Simulation summary

Calculations on a Cl-on-S substitution in N2SZr2 [C2/m] (biaxial ε∥ = +2.4% on (11-20), doping level 1/7) with revPBE (remark: doubtful: it includes the strain energy of another functional's geometry) yield a substitution energy of 0.33 eV.